Simulation summary

r²SCAN predicts that AuBaSi (P$\bar{6}$m2) has a volume of 27.2 Å³/atom.